Ta(NMe2)5 adsorbed on amorphous SiO2 with 4.1 OH per nm², associative (non-dissociative) adsorption at 0.69 nm⁻² by r2SCAN+rVV10 (remark: one small patch, and a learned potential made the glass; the surface is metastable, as it has a lower form; at best metastable, as a reacted form is lower in r2SCAN+rVV10) → net Bader charge on the adsorbate 0.11 e, vacuum level shift on adsorption -0.44 eV
Al₂O₃/Al₀.₂₅Ga₀.₇₅N(0001) interface, Al atom (bonded to 4 O at 1.75 to 1.83 Å; 4.8 Å into the amorphous Al2O3 from the interface at the Ga face (0001) of Al0.25Ga0.75N) in a stack by HSE (remark: one small model of the interface; the glass has partly ordered) → intrinsic-atomic-orbital (IAO) charge of Al (ground state) 1.37 e
NH₃/F-covered AlN(0001), 3 F per 4 top Al, associative (non-dissociative) adsorption at 1.00 nm⁻² by r2SCAN+rVV10 (remark: not checked against measurements; the slab has an unscreened polarization field; a bond of the surface opens) → adsorption energy (negative if bound) -2.81 eV
Si, B_Si-S_Si, charge +1, atom: Si with 1 S at 2.33 Å and 3 Si at 2.35 to 2.37 Å, 2.3 Å from the defect by PBEsol ΔSCF on r2SCAN geometries (remark: such values missed their lab check; one k-point can split like atoms by about 0.3 eV; the frozen core may make Si's shifts 10 to 20% too large; less sure, as charge may have moved towards the hole) → core-level Si 2p binding-energy shift (relative to the perfect crystal) 1.10 eV
hexagonal TaN in P6̄m2, #187, WC structure, under uniaxial tensile stress along [101̄0] by r²SCAN → strain energy (at 1% tensile strain) 1.9 meV/atom, strain energy (at 2.5% tensile strain) 12.0 meV/atom, strain energy (at 5% tensile strain) 47.1 meV/atom, strain energy (at 7.5% tensile strain) 102.3 meV/atom, strain energy (at 10% tensile strain) 174.6 meV/atom, strain energy (at 12.5% tensile strain) 260.8 meV/atom
ZnInGaO4 in R3m, interstitial Li, ordered model, charge +1 by GGA-PBEsol → distance from Li to O (the 4th to 5th nearest O) 2.53 Å, stretching force constant between Li and O (the 4th to 5th nearest O) -0.9 eV/Å², distance from Li to O (the 6th nearest O) 2.54 Å, stretching force constant between Li and O (the 6th nearest O) -0.9 eV/Å²
formation of MoOCl₃* and N* from MoONCl₃* on the Mo/N-terminated β-Mo₂N(001) slab by r2SCAN+rVV10//rev-vdW-DF2 (remark: this method puts whole depositions too far uphill) → reaction energy (each species adsorbed separately) -1.40 eV
otherwise clean Si0.5Ge0.5(001)-2×1, strained to the lattice of Si (−2.0%), reaction H* + H* → H2(g) (recombinative desorption) at the two atoms of one dimer (Si-H and Ge-H), 2.36 nm² cell by transition-state theory on RPBE//r2SCAN+rVV10 (remark: r2SCAN+rVV10 missed its lab check on barriers; a higher saddle may lie on the way; one random arrangement of the alloy; other bonds change too; the reference surface relaxed to a lower form; the surface rearranged as it relaxed) → log10 of the rate constant of crossing the barrier in s⁻¹ (400 °C) 0.1, log10 of the rate constant of crossing the barrier in s⁻¹ (600 °C) 3.2, log10 of the rate constant of crossing the barrier in s⁻¹ (800 °C) 5.2, log10 of the rate constant of crossing the barrier in s⁻¹ (1000 °C) 6.5
aqueous-phase [Zn(C₄H₄NO₂)(H₂O)₅]+, octahedral, singlet, ligand bound by 1 amide N; ligand, in any protonation state: succinimidate by B3LYP-D4/C-PCM with 12 explicit outer waters → mean bond length from Zn to the ligand's amide N 2.127 Å, mean bond length from Zn to water 2.168 Å, number of hydrogen bonds donated to the outer waters 8, number of hydrogen bonds accepted from the outer waters 7
GaN, S_N-Hᵢ, charge 0, Cs symmetry, local vibrational mode: the highest of 3, mainly a stretch of Ga-H by HSE06 at r2SCAN's lattice → harmonic wavenumber 1881 cm-1
the gas-phase ion-pair formation e⁻ + RuH2Cl2 → RuH2Cl⁺ (rearranged) + Cl⁻ + e⁻ by ωB97M-V//ωB97X-D3(BJ) (remark: not checked against measurements; a ground state's spin is unsure) → thermochemical threshold energy at 0 K 8.27 eV
alpha-quartz GeO₂ in P3₁21, #152, B_Ge, ground-state configuration in each charge state by HSE (remark: the supercell may bias an open shell's anisotropy; not checked against measurements) → slope of the formation energy with tensile biaxial strain in the (001) plane (charge 0) 27 meV/%, slope of the formation energy with tensile strain under uniaxial stress along [100] (charge 0, minimum over orientations) -2 meV/%, slope of the formation energy with tensile strain under uniaxial stress along [100] (charge 0, maximum over orientations) 31 meV/%
cubic YRh₃C in Pm3̄m, #221, relaxed using the r2SCAN functional by LAK + Boltzmann transport with a constant mean free path (remark: the same calculation in r2SCAN missed its lab check; the mean Hall coefficient's sign depends on the scattering that is assumed) → ordinary weak-field Hall coefficient at 295 K (negative if electron-like) -10.0 ×10⁻¹⁰ m³/C
gas-phase dissociative ionization e⁻ + MoCp2Br → MoCp2⁺ + Br + 2 e⁻ by ωB97M-V//ωB97X-D3(BJ) (remark: not checked against measurements) → thermochemical threshold energy at 0 K 8.74 eV
the gas-phase reaction POCl3 + H2O → POCl2(OH) + HCl by transition-state theory on PBE0-D3(BJ) (remark: not checked against measurements; the barrier from the reactants' complex may be much higher) → log10 of the rate per molecule in s⁻¹ under 100 Pa of the co-reactant (200 °C) -13.7, log10 of the rate per molecule in s⁻¹ under 100 Pa of the co-reactant (300 °C) -10.9, log10 of the rate per molecule in s⁻¹ under 100 Pa of the co-reactant (400 °C) -8.9
O vacancy near where Al₂O₃ meets the cation-terminated (001) face of In₀.₅Ga₀.₅As, 0.8 Å into the amorphous Al2O3 from interface 2, the lower cation-terminated (001) face of In0.5Ga0.5As against Al2O3, at a site bonded to 1 Al + 1 Ga + 1 In by TASK (remark: one site in one model; includes a wider rearrangement of the stack; the same calculation in HSE06 missed its lab check) → effective correlation energy U (charge 0) 1.31 eV, effective correlation energy U (charge -1) 0.12 eV
clean Cu(111), tetrakis(dimethylamido)hafnium adsorbed on a full inhibitor layer of 3-hexyne (bound by hexyne → C6H9* + ½ H2; 2.7 per nm²), less one molecule per cell,, supercell area 1.48 nm², p_gas = 10 Pa by transition-state theory on optB88-vdW//r2SCAN+rVV10 (remark: not checked against measurements; with estimated vibrations) → log10 of the equilibrium fractional coverage by the intact molecule, ignoring reactions (250 °C) -5.7
lone Fe ad-atom on Ag(111) by GGA-PBEsol (remark: the same calculation in r2SCAN+rVV10 missed its lab check on metal adatoms) → adsorption energy from the free atom (negative if bound) -2.692 eV
monoclinic (P21/c) Hf0.5Zr0.5O2 with uncompensated vacancies on 1.56% of the O sites, clamped to the polar phase's (001) plane at -2% biaxial strain, in its own lowest orientation, one quasi-random Hf16Zr16O63 cell by HSE06 on r2SCAN+rVV10 geometries (remark: not checked against measurements) → energy relative to the polar Pca21 film -46.4 meV per formula unit
the reaction cyclo[C(CHCH2)CHCHCHCHCH]* + O* → cyclo[C(CHCH)CHCHCHCHCH]* + OH* on Ru(10-11) by optB88-vdW//rev-vdW-DF2 (remark: not checked against measurements) → reaction energy (each species adsorbed separately) 0.39 eV
gas-phase DEA reaction RuF₃Cl + e⁻ → RuF₃⁻ + Cl by CCSD(T)//ωB97X-D3(BJ) (remark: not checked against measurements; some of this molecule's thresholds have a large triples correction; a ground state's spin is unsure) → thermochemical threshold energy at 0 K -0.71 eV
CCHCH2O adsorbed on Pt(111) by rev-vdW-DF2 → net Bader charge on the adsorbate -0.46 e, work function change on adsorption (one adsorbate per 1.29 nm²) -0.46 eV, highest harmonic wavenumber of the adsorbate 3018 cm-1
OH on Se's site in free-standing monolayer 1T-PtSe2 by r2SCAN+rVV10 + SOC (remark: such values missed their lab check) → transition level above valence band (+1/0) 0.56 eV, transition level below conduction band (+1/0) 0.83 eV, transition level relative to the vacuum level (+1/0) -5.19 eV, transition level above valence band (0/-1) 1.23 eV, transition level below conduction band (0/-1) 0.17 eV, transition level relative to the vacuum level (0/-1) -4.52 eV
aqueous cleavage of the Si-Si bond of Si(SiH3)(PH2)(OH)-SiH3 (a cluster model of silicon with phosphorus) by HF, with 3 extra explicit water molecules and 1 M etchant, via an associative route other than the lowest route identified by ωB97M-V/C-PCM//B3LYP-D4 (remark: this method missed its lab check) → Gibbs energy barrier at 25 °C (largest rise from the reactants or any minimum reached first) 107.0 kJ/mol
AlN, layered hexagonal, buckling suppressed by constraint, cation-site dopants Ca (12.5%) and Zr (12.5%), cell and ions relaxed to zero stress, single Al₃₆Ca₆Zr₆N₄₈ SQS cell by GGA-PBEsol (remark: not checked against measurements) → energy relative to the wurtzite phase 128.4 meV per formula unit
reaction cyclo[CH2CH2CHCHCH]* → CpH* + H* on Si-terminated TiSi(210) (axes b < c < a) by optB88-vdW//rev-vdW-DF2 (remark: not checked against measurements) → reaction energy (each species adsorbed separately) 0.23 eV
gas-phase reaction TiF4 + H2 → TiHF3 + HF by transition-state theory on PBE0-D3(BJ) (remark: not checked against measurements; the saddle lies below the separated products) → log10 of the rate per molecule in s⁻¹ under 100 Pa of the co-reactant (200 °C) -14.1, log10 of the rate per molecule in s⁻¹ under 100 Pa of the co-reactant (300 °C) -10.8, log10 of the rate per molecule in s⁻¹ under 100 Pa of the co-reactant (400 °C) -8.5
H interstitial in an amorphous In-Ga mixed oxide (In:Ga = 1:2 by moles of metal), site average by HISS + transition-state theory with r2SCAN prefactors (remark: a learned potential made the glass; not checked against measurements; in r2SCAN it would probably ionise first at some sites; a larger cell would probably lower r2SCAN's barrier at most sites) → log10 of the lowest-barrier hop's rate per second (charge -1, from H on metal to a hydroxyl, at 100 °C) -5.0, log10 of the lowest-barrier hop's rate per second (charge -1, from H on metal to a hydroxyl, at 250 °C) 0.3, log10 of the lowest-barrier hop's rate per second (charge -1, from H on metal to a hydroxyl, at 400 °C) 3.2
(0001) surface of cobalt with all fcc hollow sites occupied by hydrogen atoms, reaction HfCl4 → HfCl3* + Cl*, A = 0.84 nm² per cell by RPBE//r2SCAN+rVV10 (remark: r2SCAN+rVV10 missed its lab check on barriers; a higher saddle may lie on the way) → activation barrier (from the adsorbed state) 1.78 eV, transition-state energy (relative to the separated reactants) 2.05 eV
gas-phase dissociative ionization e⁻ + EtC≡CEt → CH3CH2CCCH2CH2⁺ (rearranged) + H + 2 e⁻, parent molecule: 3-hexyne by B2GP-PLYP-D3(BJ)//ωB97X-D3(BJ) (remark: this method's mean absolute error is over its lab check's limit) → thermochemical threshold energy at 0 K 10.73 eV
interstitial hydrogen near the interface between HfO₂ and Si(001), 0.9 Å into the Si from interface 1, the upper (001) face of Si against HfO2, bonded to 1 O at charge +1, bonded to 1 Si at charge -1, Fermi level at the VBM of Si, against H2 molecules by HSE (remark: one site in one model; its depth differs with its charge; not checked against measurements) → formation energy (charge +1) -0.12 eV
hexagonal LuAuGe in P6₃mc, #186, relaxed using the r2SCAN functional by LAK + Boltzmann transport with a constant relaxation time (remark: the same calculation in r2SCAN missed its lab check on Hall coefficients for a constant mean free path; the mean Hall coefficient's sign depends on the scattering that is assumed) → ordinary weak-field Hall coefficient at 295 K (negative if electron-like) (field along a) 154 ×10⁻¹⁰ m³/C, ordinary weak-field Hall coefficient at 295 K (negative if electron-like) (field along c) 170 ×10⁻¹⁰ m³/C, ordinary weak-field Hall coefficient at 295 K (negative if electron-like) (averaged over directions) 159 ×10⁻¹⁰ m³/C